Computed values

With PBEsol, we obtain for disorder due to antisite defects in Zr3Al (Pm-3m) (degree of long-range order η = 0.74, 1 for perfect order, 0 for a random alloy) a typical Al–Al nearest-neighbor distance of 3.11 Å, a typical nearest-neighbor distance from Al to Zr of 2.99 Å and a typical Zr–Zr nearest-neighbor distance of 3.01 Å.